formula & system & theory & remark & result \\
\hline
a-InGaZnO$_{4}$ (cooling rate 270 K/ps) & Ga atom (bonded to 4 O; 3.60 Å from the defect) at interstitial H (charge +1; as a hydroxyl; nearest metals Ga at 2.4 Å, In at 2.6 Å, In at 2.8 Å, Zn at 2.9 Å and Ga at 3.1 Å) & HSE06 on r2SCAN geometries & such values missed their lab check; a learned potential made the glass & gallium-71 quadrupolar coupling C_Q -14.6 MHz \\
amorphous Ga$_{2}$O$_{3}$ & Ga atom (bonded to 4 O; 3.86 Å from the defect) at an O vacancy holding two H (charge +2; as one H on metal and a hydroxyl; the missing O was bonded to 4 Ga; nearest metals Ga at 1.8 Å, Ga at 2.1 Å, Ga at 2.2 Å, Ga at 2.4 Å and Ga at 3.3 Å) & LAK on r2SCAN geometries & such values missed their lab check; a learned potential made the glass & gallium-71 quadrupolar coupling C_Q 11.8 MHz \\
amorphous indium gallium zinc oxide with an atomic ratio of In:Ga:Zn = 1:3:2 & Ga atom (bonded to 5 O at 1.90 to 2.05 Å), quenched, defect-free, sample ID 1 & HSE06 on r2SCAN geometries & such values missed their lab check; a learned potential made the glass & gallium-71 quadrupolar coupling C_Q 19.1 MHz \\
amorphous indium gallium zinc oxide with an atomic ratio of In:Ga:Zn = 2:1:1 & Ga atom (neighbours O at 1.82, 1.85 and 1.92 Å; H at 1.61 Å; nearest metal Zn at 2.79 Å; 1.61 Å from the defect) at an O vacancy holding one H (charge +1; as H on metal; the missing O was bonded to 1 Ga and 2 Zn; nearest metals Ga at 1.9 Å, Zn at 2.0 Å, Zn at 2.8 Å, Zn at 3.0 Å and Zn at 3.3 Å) & r2SCAN meta-GGA & such values missed their lab check; a learned potential made the glass & gallium-71 quadrupolar coupling C_Q 18.7 MHz; asymmetry η$_{Q}$ of the quadrupole coupling tensor 0.17 \\
amorphous In-Ga-O with In:Ga = 2:1 & Ga atom (bonded to 4 O; 3.46 Å from the defect) at an O vacancy (charge 0; the missing O was bonded to 2 In and 1 Ga; nearest metals In at 1.5 Å, In at 1.8 Å, Ga at 1.9 Å, Ga at 3.5 Å and In at 3.6 Å) & LAK on r2SCAN geometries & such values missed their lab check; a learned potential made the glass & gallium-71 quadrupolar coupling C_Q -12.1 MHz \\
amorphous In-Ga-Zn oxide (In:Ga:Zn = 2:2:1) & Ga atom (bonded to 5 O; 3.76 Å from the defect) at interstitial H (charge +1; as a hydroxyl; nearest metals Ga at 2.3 Å, Ga at 2.5 Å, Ga at 2.5 Å, In at 2.6 Å and Zn at 3.0 Å) & r2SCAN meta-GGA & such values missed their lab check; a learned potential made the glass & gallium-71 quadrupolar coupling C_Q -13.6 MHz; asymmetry η$_{Q}$ of the quadrupole coupling tensor 0.78 \\
amorphous indium gallium zinc oxide with an atomic ratio of In:Ga:Zn = 1:2:1 & Ga atom (neighbours O at 1.85, 1.86 and 1.93 Å; H at 1.54 Å; nearest metal Ga at 2.86 Å; 1.54 Å from the defect) at interstitial H (charge -1; as H on metal; nearest metals Ga at 1.5 Å, Ga at 2.7 Å, In at 2.8 Å, Ga at 3.0 Å and Ga at 3.0 Å) & r2SCAN meta-GGA & such values missed their lab check; a learned potential made the glass; usually not the lowest form at this charge; includes a lasting rearrangement of the glass & gallium-71 quadrupolar coupling C_Q 24.1 MHz; asymmetry η$_{Q}$ of the quadrupole coupling tensor 0.71 \\
amorphous In-Ga-O with In:Ga = 1:1 & Ga atom (bonded to 5 O at 1.88 to 2.03 Å), quenched, defect-free, sample ID 1 & r2SCAN with semicore states & such values missed their lab check; a learned potential made the glass & gallium-71 quadrupolar coupling C_Q -10.2 MHz \\
amorphous In-Ga oxide (In:Ga = 1:5) & Ga atom (bonded to 4 O; 3.64 Å from the defect) at an O vacancy holding two H (charge +2; as one H on metal and a hydroxyl; the missing O was bonded to 3 Ga; nearest metals Ga at 2.0 Å, Ga at 2.2 Å, Ga at 2.6 Å, Ga at 3.2 Å and Ga at 3.4 Å) & LAK on r2SCAN geometries & such values missed their lab check; a learned potential made the glass & gallium-71 quadrupolar coupling C_Q 12.6 MHz \\
amorphous indium gallium zinc oxide with an atomic ratio of In:Ga:Zn = 3:2:1 & Ga atom (bonded to 4 O; to 5 O without the defect; 2.35 Å from the defect) at an O vacancy (charge 0; the missing O was bonded to 2 In and 1 Ga; nearest metals In at 1.7 Å, In at 1.8 Å, Ga at 2.4 Å, In at 3.0 Å and Ga at 3.4 Å) & HSE06 on r2SCAN geometries & such values missed their lab check; a learned potential made the glass & gallium-71 quadrupolar coupling C_Q -13.1 MHz \\
amorphous Ga-Zn-O with Ga:Zn = 1:1 & Ga atom (bonded to 4 O; 2.27 Å from the defect) at interstitial H (charge -1; as a hydroxyl; nearest metals Zn at 2.3 Å, Ga at 2.3 Å, Ga at 2.5 Å, Ga at 3.2 Å and Zn at 3.3 Å) & LAK on r2SCAN geometries & such values missed their lab check; a learned potential made the glass; it may ionize in a larger cell; metals trap two of the electrons, and in HSE06 such forms are almost never as stable as charge +1; includes a lasting rearrangement of the glass & gallium-71 quadrupolar coupling C_Q 13.1 MHz \\
amorphous indium gallium zinc oxide with an atomic ratio of In:Ga:Zn = 2:3:1 & Ga atom (bonded to 5 O at 1.87 to 2.17 Å), quenched, defect-free, sample ID 2 & HSE06 on r2SCAN geometries & such values missed their lab check; a learned potential made the glass & gallium-71 quadrupolar coupling C_Q 19.7 MHz \\